HfRh$_2$Pd in P4/mmm
functional: DFT (r2SCAN)
states at Fermi level with spin-orbit coupling: 0.83 per eV per atom

W$_4$Co$_2$C in Fd$\bar{3}$m
functional: DFT (r2SCAN)
volume: 12.7 Å³/atom

SrSb2B4O12 in C2/c
functional: DFT (r2SCAN)
elastic constant (C11): 149 GPa
elastic constant (C12): 69.3 GPa
elastic constant (C13): 66.3 GPa
elastic constant (C22): 178 GPa
elastic constant (C23): 57.4 GPa
elastic constant (C33): 95.2 GPa

BaLa2BeO5 in P21/c
functional: DFT (r2SCAN)
elastic constant (C11): 241 GPa
elastic constant (C12): 98.7 GPa
elastic constant (C13): 96.8 GPa
elastic constant (C22): 174 GPa
elastic constant (C23): 61.8 GPa
elastic constant (C33): 191 GPa

LiYUSe$_4$ in Imma
functional: r²SCAN+rVV10
volume: 28.3 Å³/atom

Cu$_4$Au$_4$Zn in I4/mmm
functional: DFT (r2SCAN)
nearest neighbours (Au–Zn): 2.61 Å
nearest neighbours (Cu–Au): 2.66 Å

CaYPd5Si2 in P4/mmm
functional: DFT (r2SCAN)
elastic constant (C11): 159 GPa
elastic constant (C12): 92.5 GPa
elastic constant (C13): 104 GPa
elastic constant (C33): 170 GPa
elastic constant (C44): 65.5 GPa
elastic constant (C66): 47.3 GPa

CuSbSe in Pnma
functional: DFT (r2SCAN)
colour CIELAB (L*): 70
colour CIELAB (a*): 1
colour CIELAB (b*): -3
colour CIELAB (C*): 3

CdPdPt$_2$O$_6$ in Cmmm
functional: DFT (r2SCAN)
nearest neighbours (Pd–O): 2.00 Å
nearest neighbours (Pt–O): 2.01 Å
nearest neighbours (Cd–O): 2.30 Å

Mn4AuSiC2 in P-6m2
functional: DFT (r2SCAN)
field gradient Vzz (Si): -6.20 ×10²¹ V/m²
field gradient's asymmetry (Si): 0.00
field gradient Vzz (C): 0.36 ×10²¹ V/m²
field gradient's asymmetry (C): 0.00

ZrPt$_4$ in Imma
functional: DFT (r2SCAN)
electrons per atom (filled shells, Zr 4d): 2.9
band centre from the Fermi level (filled shells, Zr 4d): -3.66 eV
electrons per atom (filled shells, Pt 5d): 8.9
band centre from the Fermi level (filled shells, Pt 5d): -3.60 eV

WSe$_6$AtCl$_6$ in P$\bar{1}$
functional: r²SCAN+rVV10 shifted to the HSE06 gap
refractive index at long wavelengths: 2.57
electronic permittivity: 6.60
refractive index at 589 nm: 3.03
birefringence at long wavelengths: 0.284
birefringence at 589 nm: 0.475
onset of direct absorption at 1 per μm: 1.33 eV

Ta2MnAl3 in R-3m
functional: DFT (r2SCAN)
log moment slope with log volume: 1.24
hydrostatic bulk modulus: 161 GPa

Cr$_2$Ni$_6$Ru in C2/m
functional: DFT (r2SCAN)
electrons per atom (filled shells, Cr 3d): 5.0
band centre from the Fermi level (filled shells, Cr 3d): -2.36 eV
electrons per atom (filled shells, Ni 3d): 8.8
band centre from the Fermi level (filled shells, Ni 3d): -2.11 eV
electrons per atom (filled shells, Ru 4d): 7.3
band centre from the Fermi level (filled shells, Ru 4d): -3.36 eV

Rb$_2$K$_2$CdSb$_2$ in R$\bar{3}$m
functional: r²SCAN+rVV10
quadrupole coupling size (Sb): 218 MHz
highest NQR line (Sb): 65.3 MHz

Ta$_5$VMo$_6$ in Immm
functional: DFT (r2SCAN)
electrons per atom (filled shells, Ta 5d): 3.9
band centre from the Fermi level (filled shells, Ta 5d): -2.10 eV
electrons per atom (filled shells, V 3d): 3.8
band centre from the Fermi level (filled shells, V 3d): -1.39 eV
electrons per atom (filled shells, Mo 4d): 5.3
band centre from the Fermi level (filled shells, Mo 4d): -2.00 eV

TiMn$_2$Al$_5$ in I4/mmm
functional: DFT (r2SCAN)
field gradient Vzz (Ti): -0.52 ×10²¹ V/m²
field gradient's asymmetry (Ti): 0.00
quadrupole coupling size (Ti): 3.13 MHz
highest NQR line (Ti): 0.671 MHz
field gradient Vzz (Mn): 3.78 ×10²¹ V/m²
field gradient's asymmetry (Mn): 0.00

CaAg$_2$In$_5$ in Immm
functional: DFT (r2SCAN)
width of hyperbolic range: 0.00 eV
mean interband ε2 from 800 to 2500 nm: 60

Mg$_2$Cr$_3$O$_8$ in P6$_3$mc
functional: r²SCAN+U
elastic constant (C11): 323 GPa
elastic constant (C12): 127 GPa
elastic constant (C13): 90.5 GPa
elastic constant (C33): 195 GPa
elastic constant (C44): 50.9 GPa

Ca$_{12}$Co$_7$FeO$_{24}$ in P2
functional: r²SCAN+U
magnetic moment: 0.02 μB/atom

Y$_6$GeTe$_3$S$_2$ in C2/m
functional: r²SCAN+rVV10
interband ε2 (0.5 eV): 42
interband ε2 (0.75 eV): 15
interband ε2 (1 eV): 5.5
interband ε2 (1.25 eV): 3.6
interband ε2 (1.5 eV): 8.5
interband ε2 (2 eV): 8.2

RbTl2MnI6 in P1
functional: r²SCAN+U+rVV10
magnetisation: 0.11 T
spin polarisation at Fermi level: 6 %

Ir4ZnAl3 in Pmmm
functional: DFT (r2SCAN)
resistivity times mean free path along worst axis: 19.7 ×10⁻¹⁶ Ω m²

RbEuBr$_3$ in I4/mcm
functional: r²SCAN+rVV10
effective density of valence states at 300 K: 1.5e+21 per cm³
distance to the next valence band of its spin: 0.00 eV